DFT results

[rev-vdW-DF2//r2SCAN+rVV10] (0001) surface of GaN, hydrogen-terminated away from the reaction site, reaction SiH3* + H* → SiH4(g) (recombinative desorption) at two neighbouring top atoms (Ga-SiH3 and Ga-H), fractional H surface coverage 0.75, slab supercell with 1.05 nm² surface area per side (remark: r2SCAN+rVV10 missed its lab check on barriers; a higher saddle may lie on the way; the saddle covers only a later part of the step; the saddle covers only part of the step; the surface rearranged as it relaxed): energy barrier of the reverse surface reaction, from adsorbed products = 0.24 eV
[r2SCAN] Ar at the coincidence interface of Mo(110) with bcc Ta(110), one solute atom per 0.63 nm², matched at 9:8 surface cells, rotated by 19.5°, Ta strained by 1.1% and 1.1% (remark: not checked against measurements; an idealized interface, with no sites tried inside the Ta; an atom of the conductor has entered the other material): E_seg at the most favorable segregation site, relative to a substitutional site in bulk Mo (negative if bound) = -1.36 eV
[HSE06 ΔSCF on r2SCAN+rVV10 geometries] α-cristobalite SiO2(101) slab with single (Q3) silanols at a coverage of 4.9 nm⁻², C atom (in C12H14Y; bonded to H, 2 C and Y; one of 8 alike) of the adsorbed product of the step O-H* + Y(MeCp)3 → O-Y(MeCp)2* + MeCpH, adsorbed at an areal density of 0.61/nm² (remark: its lab check passed, but had no case like this; the product may have lower forms): C 1s binding energy (referenced to the vacuum level of the adsorbate-free surface, calibrated to one measured line) = 289.22 eV
[HSE06] monoclinic zirconium oxide, Cl_{O}–H_{i} pair, charge -1, spin 1/2, on the O site with 3 Zr at a mean 2.09 Å, about C1 symmetry, nucleus: Cl with 1 H at 2.42 Å, 4 Zr at 2.44 to 2.85 Å and 3 O at 2.55 to 2.77 Å, part of the defect, 2.47 Å from the atom with the most spin: CQ(³⁵Cl) = 11.8 MHz, electric field gradient asymmetry parameter = 0.39, integrated spin magnetization in the atom's Voronoi volume = 0.021 electrons, atomic s spin population ρs (PAW sphere) = -0.001 electrons, Np↑ − Np↓ in the atom's PAW sphere = -0.004 electrons, Nd↑ − Nd↓ in the atom's PAW sphere = 0.006 electrons
[r2SCAN+rVV10//rev-vdW-DF2] the reaction AlH2(acac)* → AlH(acac)* + H* on Al/Ru-terminated RuAl(110), acac: acetylacetonate (remark: this method puts whole depositions too far uphill; the slab's lower magnetic state isn't used): ΔE of reaction with adsorbates at infinite separation = 0.06 eV
[r2SCAN with a full core hole] amorphous multicomponent oxide with In, Ga and Zn cations in a mole ratio of 2:1:1, O atom (neighbours In at 2.01 Å (which has 4 O), In at 2.11 Å (6 O), In at 2.13 Å (6 O)), sample 7, generated by quenching, no defect introduced, smeared by 1 eV, energy axis anchored to the peak position measured for ZnO (remark: such values missed their lab check; a learned potential made the glass): oxygen K-edge XAS onset (0.25 Mb cross-section threshold) = 531.11 eV, intensity-weighted mean energy of the O K-edge absorption (528–548 eV) = 538.59 eV, energy position of peak 1 of 3 in the O K-edge X-ray absorption near-edge structure = 532.8 eV, O K-edge absorption peak energy (2nd of 3 peaks) = 535.9 eV, O K-edge XANES peak position (peak 3 of 3) = 537.8 eV
[RPBE on r2SCAN geometries] antimony interstitial in amorphous W64B20N16, largest interstitial voids as initial sites, relaxed, arithmetic mean over sites (remark: the same calculation in r2SCAN missed its lab check; a learned potential made the glass; the glass settled further at some sites; other atoms move most in some hops; single hops understate the barrier to diffusion): min Em (single hop) = 2.19 eV, saddle-point solution energy of the lowest-barrier hop vs. bulk Sb = 4.53 eV
[HSE06+rVV10 on r2SCAN+rVV10 geometries] Cs single atom on pristine InSe monolayer, free-standing (remark: not checked against measurements): through-plane migration barrier across the sheet from the landing site = 2.99 eV
[rev-vdW-DF2] the sublimation 2 HgI2(s) → Hg2I4(g), layered structure, space group P42/nmc, 2 formula units per primitive cell (remark: this method missed its lab check on differences between like compounds; the volume may be wrong, to judge by measurements; this functional's sublimation energies depend on the pseudopotentials): vibrationless sublimation energy Δ_subE at 0 K = 153.2 kJ/mol, ΔH_sub(298 K) = 148.1 kJ/mol
[transition-state theory on RPBE with r2SCAN+rVV10's prefactor] a single Pd adatom at a B step (with a triangular microfacet) of Cu(111) (remark: the same calculation in r2SCAN+rVV10 missed its lab check on barriers): rate constant k(25 °C) per path for descent of the step by hopping = 34 s⁻¹, rate constant k(100 °C) per path for descent of the step by hopping = 4400 s⁻¹, rate constant k(250 °C) per path for descent of the step by hopping = 1.1e+06 s⁻¹, rate constant k(400 °C) per path for descent of the step by hopping = 2.4e+07 s⁻¹
[r2SCAN] carborundum (SiC) (#216), interstitial Na at the perfect screw dislocation, Burgers vector 1/2⟨110⟩, line along ⟨110⟩, core structure: glide set, reconstructed with a double period, one defect per 12.3 Å of line (remark: this method missed its lab check in Si): defect–dislocation binding energy at EF = EV + 0.28 eV, positive for attraction = 3.84 eV, defect–dislocation binding energy at EF = EV + 1.72 eV, positive for attraction = 4.59 eV
[PBEsol on r2SCAN geometries] an extra Co atom in amorphous As2Se3, mean over cells' lowest sites (remark: not checked against measurements; a learned potential made the glass; the guest binds to a flaw of the glass in some cells; this method may prefer other sites): (+/0) donor level above the valence band = 0.53 eV, (0/-) acceptor level above the valence band = 0.69 eV